Compound & Symmetry & Case & Functional & Remark & Result \\
\hline
La4Br5Cl & C2/m & (010) surface, 4.0 Å film & WC & - & ionization potential 2.44 eV \\
(010)-oriented TaNb2W2Mo surface & Amm2, no. 38 & 9.0 Å film & r²SCAN+SOC & - & work function Φ 4.67 eV \\
(10-11)-oriented Ca3Sn surface & P63/m, no. 176 & 12.4 Å film & PBEsol+D3(BJ) & - & work function Φ 3.21 eV \\
SnAsSe3 & R3m & sheet, 1 layer & HSE06+D3(BJ) & - & calculated band gap E_g 0.00 eV \\
In2BiTe & Cmcm & (001) surface, 6.1 Å film & hybrid DFT (HSE06) & - & calculated band gap E_g 0.00 eV \\
CdI2-type silicon disulfide & - & lithium substituting for silicon (Li(Si)), 1 in 9 & r²SCAN+D3(BJ) & - & calculated largest spacing between adjacent energy levels near the Fermi level 1.569 eV; calculated energy gap between occupied and unoccupied states 0.000 eV \\
(101)-oriented WMo8 surface & I4/mmm, no. 139 & 8.9 Å film & r²SCAN+SOC & doubtful: it includes the strain energy of another functional's geometry & E_surf 3.48 J m-2 \\
MnCl2Br2 & P-1, no. 2 & niobium substituting for manganese (Nb(Mn)), 1 in 6 & rVV10 & - & calculated largest spacing between adjacent energy levels near the Fermi level 0.307 eV; calculated energy gap between occupied and unoccupied states 0.307 eV \\
cadmium indate & I41/amd, no. 141 & sodium substituting for cadmium (Na(Cd)), 1 in 4 & BLYP & - & calculated largest spacing between adjacent energy levels near the Fermi level 1.379 eV; calculated energy gap between occupied and unoccupied states 0.000 eV \\
CdZn3STe3 & Pmm2, no. 25 & neutral vacant tellurium site (Va(Te)) (next to 2 Cd and 2 Zn), 32-atom cell & r²SCAN+SOC & - & calculated largest spacing between adjacent energy levels near the Fermi level 1.603 eV; calculated energy gap between occupied and unoccupied states 1.603 eV \\
Cu4ZnAl & C2/m, no. 12 & - & MACE-MPA-0 (machine-learned potential) & - & lowest zone-center optical phonon frequency (negative if imaginary) 113.4 cm⁻¹ \\
BaAu & Pnma & Zn substituting for Au, 1 in 16 & DFT (PBEsol) & - & ΔE_sub 1.03 eV \\